compound; case; functional; remark; result
amorphous oxide with a metal composition of In:Ga:Zn = 3:1:1; "In atom (with a share of the trapped electrons; neighbours O at 2.03, 2.26 and 2.30 Å; nearest metal Ga at 2.66 Å; 1.45 Å from the defect) at an O vacancy (charge 0; the missing O was bonded to 2 In and 1 Ga; nearest metals In at 1.4 Å, Ga at 1.8 Å, In at 2.9 Å, In at 3.3 Å and Zn at 3.5 Å)"; r2SCAN meta-GGA; "such values missed their lab check, which had only other elements; a learned potential made the glass; includes a lasting rearrangement of the glass"; "¹¹⁵In quadrupolar coupling constant C_Q -519 MHz; ηQ 0.42"
amorphous oxide with a metal composition of In:Ga:Zn = 10:1:1; "In atom (bonded to 5 O; 2.49 Å from the defect) at an O vacancy holding two H (charge 0; as two H on metals; the missing O was bonded to 3 In and 1 Ga; nearest metals Ga at 1.8 Å, In at 2.3 Å, In at 2.4 Å, In at 2.5 Å and In at 3.6 Å)"; LAK on r2SCAN geometries; "such values missed their lab check, which had only other elements; a learned potential made the glass; includes a lasting rearrangement of the glass"; ¹¹⁵In quadrupolar coupling constant C_Q 148 MHz
amorphous oxide of In and Zn in the atomic ratio 5:1; In atom (bonded to 5 O at 2.14 to 2.29 Å), melt-quench model no. 4, without defects; r2SCAN meta-GGA; "such values missed their lab check, which had only other elements; a learned potential made the glass"; "¹¹⁵In quadrupolar coupling constant C_Q 137 MHz; ηQ 0.20"
amorphous In2O3; In atom (bonded to 6 O at 2.11 to 2.28 Å), defect-free, quenched sample 5; r2SCAN meta-GGA; "such values missed their lab check, which had only other elements; a learned potential made the glass"; "¹¹⁵In quadrupolar coupling constant C_Q -171 MHz; ηQ 0.52"
amorphous oxide of In and Zn in the atomic ratio 1:1; "In atom (bonded to 4 O; to 5 O without the defect; 1.94 Å from the defect) at an O vacancy (charge +2; the missing O was bonded to 1 In and 3 Zn; nearest metals In at 1.9 Å, Zn at 2.2 Å, Zn at 2.6 Å, Zn at 3.0 Å and Zn at 3.3 Å)"; r2SCAN meta-GGA; "such values missed their lab check, which had only other elements; a learned potential made the glass; includes a lasting rearrangement of the glass"; "¹¹⁵In quadrupolar coupling constant C_Q 337 MHz; ηQ 0.61"
amorphous In-Ga-Zn oxide (In:Ga:Zn = 5:1:6); In atom (bonded to 5 O at 2.08 to 2.19 Å) (the higher in coupling of 2 such), defect-free, quenched sample 6; HSE06 on r2SCAN geometries; "such values missed their lab check, which had only other elements; a learned potential made the glass"; ¹¹⁵In quadrupolar coupling constant C_Q 185 MHz
amorphous oxide of In and Zn in the atomic ratio 2:1; "In atom (with a share of the trapped electrons; neighbours O at 2.07, 2.14 and 2.22 Å; nearest metal Zn at 2.58 Å; 1.84 Å from the defect) at an O vacancy (charge 0; the missing O was bonded to 3 In and 1 Zn; nearest metals Zn at 1.8 Å, In at 1.8 Å, In at 2.5 Å, In at 2.7 Å and Zn at 3.8 Å)"; r2SCAN meta-GGA; "such values missed their lab check, which had only other elements; a learned potential made the glass; the sign means little, as η is near 1"; "¹¹⁵In quadrupolar coupling constant C_Q 302 MHz; ηQ 0.93"
amorphous oxide with a metal composition of In:Ga:Zn = 2:3:1; "In atom (bonded to 4 O and 1 H; to 6 O without the defect; 1.99 Å from the defect) at an O vacancy holding two H (charge 0; as two H on metals; the missing O was bonded to 2 In and 1 Ga; nearest metals Ga at 1.8 Å, In at 2.1 Å, In at 2.5 Å, Ga at 3.0 Å and Zn at 3.0 Å)"; LAK on r2SCAN geometries; "such values missed their lab check, which had only other elements; a learned potential made the glass"; ¹¹⁵In quadrupolar coupling constant C_Q -125 MHz
amorphous oxide of In and Ga in the atomic ratio 3:1; "In atom (with a share of the trapped electrons; neighbours O at 2.03, 2.15, 2.21, 2.34 and 2.48 Å; nearest metal In at 2.91 Å; 2.78 Å from the defect) at interstitial H (charge -1; as a hydroxyl; nearest metals In at 2.4 Å, In at 2.6 Å, In at 2.8 Å, In at 2.8 Å and In at 3.5 Å)"; LAK on r2SCAN geometries; "such values missed their lab check, which had only other elements; a learned potential made the glass; it may ionize in a larger cell; metals trap two of the electrons, and in HSE06 such forms are almost never as stable as charge +1; includes a lasting rearrangement of the glass"; "¹¹⁵In quadrupolar coupling constant C_Q -191 MHz; ηQ 0.02"
amorphous oxide with a metal composition of In:Ga:Zn = 1:3:2; In atom (bonded to 6 O at 2.05 to 2.48 Å), melt-quench model no. 8, without defects; r2SCAN meta-GGA; "such values missed their lab check, which had only other elements; a learned potential made the glass"; "¹¹⁵In quadrupolar coupling constant C_Q 259 MHz; ηQ 0.87"
amorphous oxide with a metal composition of In:Ga:Zn = 5:1:3; "In atom (bonded to 6 O; 3.63 Å from the defect) at an O vacancy with one H 3.0 Å away (charge -1; as H on metal; the missing O was bonded to 1 Ga and 2 Zn; the metals nearest to the vacant site are Ga at 1.6 Å, Zn at 1.7 Å, Zn at 2.0 Å, Zn at 3.0 Å and Zn at 3.2 Å)"; r2SCAN meta-GGA; "such values missed their lab check, which had only other elements; a learned potential made the glass; it may ionize in a larger cell; metals trap two of the electrons, and in HSE06 such forms are almost never as stable as charge +1; the sign means little, as η is near 1"; "¹¹⁵In quadrupolar coupling constant C_Q 240 MHz; ηQ 0.98"
amorphous In-Ga-Zn oxide (In:Ga:Zn = 4:1:1); "In atom (bonded to 6 O; to 7 O without the defect; 2.61 Å from the defect) at an O vacancy (charge 0; the missing O was bonded to 3 In and 1 Zn; nearest metals In at 1.9 Å, In at 2.2 Å, Zn at 2.5 Å, In at 2.6 Å and Ga at 3.2 Å)"; HSE06 on r2SCAN geometries; "such values missed their lab check, which had only other elements; a learned potential made the glass; the sign means little, as η is near 1"; ¹¹⁵In quadrupolar coupling constant C_Q -227 MHz
amorphous InGaZnO4 with a low mass density of 5.53 g cm⁻³; "In atom (bonded to 4 O; 2.84 Å from the defect) at an O vacancy holding one H (charge -1; as H on metal; the missing O was bonded to 3 In and 1 Zn; nearest metals Zn at 2.1 Å, In at 2.3 Å, In at 2.5 Å, In at 2.5 Å and In at 2.8 Å)"; HSE06 on r2SCAN geometries; "such values missed their lab check, which had only other elements; a learned potential made the glass; it may ionize in a larger cell; metals trap two of the electrons, and in HSE06 such forms are almost never as stable as charge +1; the sign means little, as η is near 1"; ¹¹⁵In quadrupolar coupling constant C_Q -125 MHz
amorphous oxide of In and Ga in the atomic ratio 2:1; In atom (bonded to 6 O at 2.08 to 2.56 Å), melt-quench model no. 3, without defects; r2SCAN meta-GGA; "such values missed their lab check, which had only other elements; a learned potential made the glass"; "¹¹⁵In quadrupolar coupling constant C_Q -182 MHz; ηQ 0.58"
amorphous oxide of In and Ga in the atomic ratio 1:2; "In atom (bonded to 7 O; to 6 O without the defect; 2.62 Å from the defect) at interstitial H (charge -1; as a hydroxyl; nearest metals Ga at 2.4 Å, In at 2.6 Å, Ga at 2.7 Å, Ga at 2.8 Å and Ga at 3.1 Å)"; r2SCAN meta-GGA; "such values missed their lab check, which had only other elements; a learned potential made the glass; metals trap two of the electrons, and in HSE06 such forms are almost never as stable as charge +1; includes a lasting rearrangement of the glass"; "¹¹⁵In quadrupolar coupling constant C_Q -119 MHz; ηQ 0.65"
amorphous oxide of In and Zn in the atomic ratio 1:2; "In atom (bonded to 5 O; 2.54 Å from the defect) at an O vacancy holding two H (charge +2; as one H on metal and a hydroxyl; the missing O was bonded to 1 In and 3 Zn; nearest metals Zn at 1.9 Å, Zn at 2.0 Å, In at 2.2 Å, Zn at 2.2 Å and Zn at 2.8 Å)"; LAK on r2SCAN geometries; "such values missed their lab check, which had only other elements; a learned potential made the glass"; ¹¹⁵In quadrupolar coupling constant C_Q 207 MHz
amorphous In-Ga oxide (In:Ga = 1:1); "In atom (neighbours O at 2.12, 2.14, 2.15 and 2.23 Å; H at 1.80 Å; nearest metal In at 3.24 Å; 1.8 Å from the defect) at an O vacancy holding two H (charge 0; as two H on metals; the missing O was bonded to 2 In and 2 Ga; nearest metals Ga at 2.2 Å, Ga at 2.2 Å, In at 2.3 Å, In at 2.8 Å and In at 3.4 Å)"; LAK on r2SCAN geometries; "such values missed their lab check, which had only other elements; a learned potential made the glass"; "¹¹⁵In quadrupolar coupling constant C_Q 263 MHz; ηQ 0.82"
amorphous oxide with a metal composition of In:Ga:Zn = 3:1:2; "In atom (bonded to 5 O and 1 H; to 6 O without the defect; 2.14 Å from the defect) at an O vacancy holding two H (charge 0; as two H on metals; the missing O was bonded to 4 In; nearest metals In at 2.1 Å, In at 2.2 Å, In at 2.5 Å, In at 2.5 Å and Ga at 3.6 Å)"; LAK on r2SCAN geometries; "such values missed their lab check, which had only other elements; a learned potential made the glass"; ¹¹⁵In quadrupolar coupling constant C_Q 173 MHz
amorphous oxide with a metal composition of In:Ga:Zn = 2:1:3; "In atom (bonded to 6 O; 2.52 Å from the defect) at interstitial H (charge +1; as a hydroxyl; nearest metals Zn at 2.4 Å, Zn at 2.5 Å, In at 2.5 Å, Ga at 2.7 Å and In at 2.7 Å)"; LAK on r2SCAN geometries; "such values missed their lab check, which had only other elements; a learned potential made the glass; includes a lasting rearrangement of the glass"; ¹¹⁵In quadrupolar coupling constant C_Q 74 MHz
amorphous oxide with a metal composition of In:Ga:Zn = 2:1:1; "In atom (bonded to 6 O; 2.50 Å from the defect) at interstitial H (charge +1; as a hydroxyl; nearest metals In at 2.5 Å, In at 2.5 Å, Ga at 2.5 Å, Ga at 2.5 Å and In at 2.9 Å)"; r2SCAN meta-GGA; "such values missed their lab check, which had only other elements; a learned potential made the glass"; "¹¹⁵In quadrupolar coupling constant C_Q 303 MHz; ηQ 0.51"
amorphous oxide with a metal composition of In:Ga:Zn = 1:4:1; "In atom (bonded to 6 O; 2.71 Å from the defect) at interstitial H (charge -1; as a hydroxyl; nearest metals Ga at 2.5 Å, Zn at 2.7 Å, In at 2.7 Å, Ga at 3.0 Å and In at 3.0 Å)"; HSE06 on r2SCAN geometries; "such values missed their lab check, which had only other elements; a learned potential made the glass; it may ionize in a larger cell; metals trap two of the electrons, and in HSE06 such forms are almost never as stable as charge +1; includes a lasting rearrangement of the glass"; ¹¹⁵In quadrupolar coupling constant C_Q 141 MHz
amorphous oxide with a metal composition of In:Ga:Zn = 3:2:1; In atom (bonded to 6 O at 2.10 to 2.38 Å), melt-quench model no. 5, without defects; r2SCAN meta-GGA; "such values missed their lab check, which had only other elements; a learned potential made the glass"; "¹¹⁵In quadrupolar coupling constant C_Q 285 MHz; ηQ 0.13"
amorphous In-Ga-Zn oxide (In:Ga:Zn = 1:3:6); "In atom (bonded to 5 O; 3.44 Å from the defect) at an O vacancy holding two H (charge +2; as one H on metal and a hydroxyl; the missing O was bonded to 1 Ga and 3 Zn; nearest metals Ga at 1.6 Å, Zn at 2.1 Å, Zn at 2.1 Å, Zn at 2.6 Å and In at 3.4 Å)"; r2SCAN meta-GGA; "such values missed their lab check, which had only other elements; a learned potential made the glass"; "¹¹⁵In quadrupolar coupling constant C_Q 148 MHz; ηQ 0.89"
amorphous In-Ga-Zn oxide (In:Ga:Zn = 2:1:2); "In atom (bonded to 6 O; 3.56 Å from the defect) at an O vacancy holding one H (charge -1; as H on metal; the missing O was bonded to 2 In and 1 Ga; nearest metals Ga at 1.6 Å, In at 1.6 Å, In at 2.8 Å, Ga at 3.2 Å and Zn at 3.5 Å)"; LAK on r2SCAN geometries; "such values missed their lab check, which had only other elements; a learned potential made the glass; it may ionize in a larger cell; metals trap two of the electrons, and in HSE06 such forms are almost never as stable as charge +1"; ¹¹⁵In quadrupolar coupling constant C_Q 203 MHz
amorphous oxide with a metal composition of In:Ga:Zn = 1:2:1; "In atom (bonded to 4 O; to 6 O without the defect; 3.38 Å from the defect) at an O vacancy holding one H (charge +1; as H on metal; the missing O was bonded to 1 In and 2 Ga; nearest metals Ga at 1.8 Å, Ga at 2.2 Å, In at 3.3 Å, In at 3.4 Å and Ga at 3.5 Å)"; HSE06 on r2SCAN geometries; "such values missed their lab check, which had only other elements; a learned potential made the glass"; ¹¹⁵In quadrupolar coupling constant C_Q -311 MHz